Simulation summary

crystal	symmetry	functional	result
Ga2PdBr4Cl4	C2/m	r2SCAN+rVV10 shifted to the HSE06 gap	refractive index (589 nm, 35° from c) 1.81; refractive index at 589 nm for light polarized along b 1.99; refractive index at 589 nm in a direction 37° from the a axis 2.12
platinum monobromide (PtBr)	R-3m	r2SCAN+rVV10 shifted to the HSE06 gap	refractive index at 589 nm (E ⊥ c) 4.52; nc(589 nm) 4.23
NiNa3H5	Cmcm	r2SCAN shifted to the HSE06 gap	refractive index n along [100] at λ = 589 nm 2.24; refractive index at 589 nm for light polarized along b 3.04; nc(589 nm) 2.21
Ca2Mn(PO4)2·2H2O	P-1	r2SCAN+U shifted to the HSE06 gap	refractive index at 589 nm in a direction 38° from the a axis 1.65; index of refraction at 589 nm along a principal axis tilted 47° from b 1.67; index of refraction at 589 nm along a principal axis tilted 55° from b 1.68
Pa2Y5O12	C2/m	r2SCAN shifted to the HSE06 gap	refractive index at 589 nm for light polarized along b 1.43; refractive index (589 nm, 13° from c) 2.01; refractive index at 589 nm in a direction 31° from the a axis 2.10
Ta3Ba7O15	P1	r2SCAN shifted to the HSE06 gap	refractive index at 589 nm in a direction 36° from the a axis 2.09; index of refraction at 589 nm along a principal axis tilted 38° from b 2.12; refractive index (589 nm, 46° from c) 2.27
AgLiBr4	C2/c	r2SCAN+rVV10 shifted to the HSE06 gap	refractive index at 589 nm in a direction 6° from the a axis 1.92; refractive index at 589 nm for light polarized along b 3.01; principal refractive index at 589 nm (axis nearly normal to the ab plane) 1.60
GaFeSbO6	C2/c	r2SCAN+U shifted to the HSE06 gap	refractive index at 589 nm in a direction 31° from the a axis 2.22; refractive index at 589 nm for light polarized along b 2.52; refractive index (589 nm, 35° from c) 4.66
MgCu3Ba2F14	P-1	r2SCAN shifted to the HSE06 gap	refractive index at 589 nm in a direction 25° from the a axis 2.38; refractive index (589 nm, 45° from c) 0.61; index of refraction at 589 nm along a principal axis tilted 44° from b 1.70
CeLa3Cs4S8	R-3m	r2SCAN+rVV10 shifted to the HSE06 gap	refractive index at 589 nm (E ⊥ c) 2.06; nc(589 nm) 1.99
PuIn2NaI6	R3	r2SCAN+rVV10 shifted to the HSE06 gap	refractive index at 589 nm (E ⊥ c) 2.22; nc(589 nm) 2.15
TlRbSO4	Cmcm	r2SCAN shifted to the HSE06 gap	refractive index n along [100] at λ = 589 nm 1.73; refractive index at 589 nm for light polarized along b 1.74; nc(589 nm) 1.75